Task: estimate the PBEsol result for Cl GB diffusion in fcc Cu (along the Σ7 (321)[-111] symmetric tilt GB) (remark: the same calculation in r2SCAN missed its lab check; may depend on the cell's width).
Answer: Cl interstitial/interstitialcy migration energy, [-111] direction 1.00 eV and Cl interstitial/interstitialcy migration energy, [1-45] direction 1.00 eV